Calculated properties

- Sn3Si4C3 (R3m, #160): HSE06 near-Fermi-level density of states (DOS, window half-width ≈ 0.2 eV) 0.120 states/eV per atom
- Sc3Rh2In3 (P-62m, #189): HSE12s near-Fermi-level density of states (DOS, window half-width ≈ 0.2 eV) 0.484 states/eV per atom